Calculated properties

Al (aluminum) [#194], (0001) facet / r2SCAN (remark: perhaps lowered by a distortion) / surface energy per unit area 0.7 J/m²; vs observed: Al (fcc, Fm-3m): mean surface energy = 1.085 J/m² (polycrystal)
Mg₂ZrIr₃ [#65], (0 1 0) facet / r2SCAN / surface energy per unit area 2.1 J/m²